Simulation summary

HfZr2PtSe8 [P2/m]
functional: rev-vdW-DF2
volume: 24 Å³/atom

RhPbBaGe2 [I4mm]
functional: vdW-DF2
volume: 27 Å³/atom